Formula  Space group  System  Method  Surface energy γ [J/m2]
Fe13Si2  P-1  (-211) surface  r²SCAN  2.35